{"compound": "Ca2Mn2N", "space_group": "P4/mmm", "method": "AM05", "near-Fermi-level density of states (DOS, window half-width ≈ 0.4 eV) [states/eV per atom]": 0.907, "maximum local spin moment [μ_B]": 4.176}
{"compound": "HfMgZn4", "space_group": "Pmma", "method": "vdW-DF-cx", "near-Fermi-level density of states (DOS, window half-width ≈ 0.4 eV) [states/eV per atom]": 0.492}
{"compound": "Ge5S4Se6", "space_group": "P-3m1", "system": "+3.6% biaxial strain in the (0001) plane, other dimensions held", "method": "LDA", "near-Fermi-level density of states (DOS, window half-width ≈ 0.4 eV) [states/eV per atom]": 0.271, "elastic strain energy [meV per atom]": 26.06, "avg. in-plane stress (+ = tension) [GPa]": 5.497}
{"compound": "IrCo2", "space_group": "Immm", "method": "WC", "near-Fermi-level density of states (DOS, window half-width ≈ 0.4 eV) [states/eV per atom]": 1.377, "maximum local spin moment [μ_B]": 1.391}
{"compound": "NbWMo2Se8", "space_group": "P3m1", "method": "PBE+D3(BJ)", "near-Fermi-level density of states (DOS, window half-width ≈ 0.4 eV) [states/eV per atom]": 0.217}
{"compound": "WN (tungsten mononitride)", "space_group": "P63mc", "method": "GGA-PBE", "near-Fermi-level density of states (DOS, window half-width ≈ 0.4 eV) [states/eV per atom]": 0.388}
{"compound": "W2MoReS8", "space_group": "Pmm2", "system": "+1.5% biaxial strain in the (010) plane", "method": "PBE+D3(BJ)", "near-Fermi-level density of states (DOS, window half-width ≈ 0.4 eV) [states/eV per atom]": 0.240}
{"compound": "Ru6Ir", "space_group": "P-3m1", "system": "+1.6% (10-10) biaxial strain, out-of-plane dimension fixed", "method": "GGA-PBEsol", "near-Fermi-level density of states (DOS, window half-width ≈ 0.4 eV) [states/eV per atom]": 0.870, "elastic strain energy [meV per atom]": 17.11, "avg. in-plane stress (+ = tension) [GPa]": 12.61}
{"compound": "La3FeAl2O9", "space_group": "P4/mmm", "method": "SCAN", "near-Fermi-level density of states (DOS, window half-width ≈ 0.4 eV) [states/eV per atom]": 0.164, "spin polarization ratio near the Fermi energy [%]": -54.12}
{"compound": "Sc5Pb3", "space_group": "P63/mcm", "method": "LDA (VWN)", "near-Fermi-level density of states (DOS, window half-width ≈ 0.4 eV) [states/eV per atom]": 0.805}
{"compound": "ordered TiSi0.625Ge0.375", "space_group": "Pm", "method": "GGA-PBEsol", "near-Fermi-level density of states (DOS, window half-width ≈ 0.4 eV) [states/eV per atom]": 0.721}
{"compound": "Pt10In2CS", "space_group": "Pmmm", "system": "under 6 GPa", "method": "GGA-PBEsol", "near-Fermi-level density of states (DOS, window half-width ≈ 0.4 eV) [states/eV per atom]": 0.380}
{"compound": "W3ReS2Se6", "space_group": "Pm", "system": "(001) plane strained biaxially by +0.5%", "method": "LDA", "near-Fermi-level density of states (DOS, window half-width ≈ 0.4 eV) [states/eV per atom]": 0.206}
{"compound": "NbW2MoSi8", "space_group": "Cmmm", "system": "(100) plane strained biaxially by -3%", "method": "GGA-PBE", "remark": "doubtful: the average over energy may be far from the value at the Fermi level itself, and can even change the other way", "near-Fermi-level density of states (DOS, window half-width ≈ 0.4 eV) [states/eV per atom]": 0.215}
{"compound": "TaNbVN3", "space_group": "P3m1", "method": "GGA-PBEsol", "near-Fermi-level density of states (DOS, window half-width ≈ 0.4 eV) [states/eV per atom]": 0.307}
{"compound": "Li13Sn5", "space_group": "P-3m1", "system": "at 9 GPa", "method": "WC", "near-Fermi-level density of states (DOS, window half-width ≈ 0.4 eV) [states/eV per atom]": 0.165}
{"compound": "magnetite (ferrosoferric oxide)", "system": "(001) plane strained biaxially by +1.2%", "method": "GGA-PBE", "remark": "not the ground state; doubtful", "near-Fermi-level density of states (DOS, window half-width ≈ 0.4 eV) [states/eV per atom]": 0.956, "spin polarization ratio near the Fermi energy [%]": -33.17}
{"compound": "MoHf2C3", "space_group": "P63mc", "system": "+4.5% [11-20] uniaxial strain", "method": "GGA-PBEsol", "near-Fermi-level density of states (DOS, window half-width ≈ 0.4 eV) [states/eV per atom]": 0.637, "elastic strain energy [meV per atom]": 4.588, "σ_uniaxial (tensile > 0) [GPa]": 2.124}
{"compound": "Mo3ReS5Se3", "space_group": "P3m1", "system": "+1.2% [11-20] uniaxial strain", "method": "LDA", "near-Fermi-level density of states (DOS, window half-width ≈ 0.4 eV) [states/eV per atom]": 0.303}
{"compound": "Zr2Mo5CrN8", "space_group": "P2/m", "system": "under 9 GPa", "method": "SCAN", "near-Fermi-level density of states (DOS, window half-width ≈ 0.4 eV) [states/eV per atom]": 0.429}
{"compound": "Pb2Ge5Si5", "space_group": "P3m1", "system": "+1.6% biaxial strain in the (0001) plane, other dimensions held", "method": "r²SCAN", "near-Fermi-level density of states (DOS, window half-width ≈ 0.4 eV) [states/eV per atom]": 0.075, "elastic strain energy [meV per atom]": 5.994, "avg. in-plane stress (+ = tension) [GPa]": 2.441}
{"compound": "ordered W0.5Mo0.5N", "space_group": "P3m1", "method": "SCAN", "near-Fermi-level density of states (DOS, window half-width ≈ 0.4 eV) [states/eV per atom]": 0.438}
{"compound": "HfNb7C2N6", "space_group": "Pmm2", "method": "revTPSS", "near-Fermi-level density of states (DOS, window half-width ≈ 0.4 eV) [states/eV per atom]": 0.438}
{"compound": "GeGa4Te7", "space_group": "P-3m1", "method": "SCAN", "near-Fermi-level density of states (DOS, window half-width ≈ 0.4 eV) [states/eV per atom]": 0.410}
{"compound": "Mo4Cr4CN7", "space_group": "P3m1", "system": "(0001) plane strained biaxially by +2%", "method": "GGA-PBE", "remark": "doubtful", "near-Fermi-level density of states (DOS, window half-width ≈ 0.4 eV) [states/eV per atom]": 0.619, "elastic strain energy [meV per atom]": 14.55, "avg. in-plane stress (+ = tension) [GPa]": 12.31}
{"compound": "PdPtGeSi", "space_group": "Pm", "system": "-2.4% [001] uniaxial strain", "method": "LDA", "near-Fermi-level density of states (DOS, window half-width ≈ 0.4 eV) [states/eV per atom]": 0.273}
{"compound": "Au3InSn4", "space_group": "P-3m1", "system": "(11-20) plane strained biaxially by -2.25%", "method": "r²SCAN+rVV10", "near-Fermi-level density of states (DOS, window half-width ≈ 0.4 eV) [states/eV per atom]": 0.391}
{"compound": "PdRh2O4", "space_group": "Fd-3m", "system": "in the CuRh2O4 lattice", "method": "GGA-PBEsol", "remark": "doubtful", "near-Fermi-level density of states (DOS, window half-width ≈ 0.4 eV) [states/eV per atom]": 0.819}
{"compound": "NbW3Se4Te4", "space_group": "Pm", "system": "strained +4.5% in shear between [010] and [100]", "method": "PBE+D3(BJ)", "remark": "doubtful", "near-Fermi-level density of states (DOS, window half-width ≈ 0.4 eV) [states/eV per atom]": 0.319}
{"compound": "Pt3NiSi8", "space_group": "Cmmm", "system": "under 5 GPa", "method": "GGA-PBE", "near-Fermi-level density of states (DOS, window half-width ≈ 0.4 eV) [states/eV per atom]": 0.292}
{"compound": "Sn7Si5", "space_group": "P3m1", "system": "(0001) plane strained biaxially by -3%", "method": "GGA-PBE", "near-Fermi-level density of states (DOS, window half-width ≈ 0.4 eV) [states/eV per atom]": 0.173, "avg. in-plane stress (+ = tension) [GPa]": -3.067}
{"compound": "Ta5Pt3Si8", "space_group": "Pm", "method": "LDA", "near-Fermi-level density of states (DOS, window half-width ≈ 0.4 eV) [states/eV per atom]": 0.399}